DFT results

RbLiFe2O4 [P2_1/c, monoclinic]
functional: r2SCAN+U
magnetic moment: 0.0 μ_B/atom

LaYMo2N6 [P1, triclinic]
functional: r2SCAN
magnetic moment: 0.0 μ_B/atom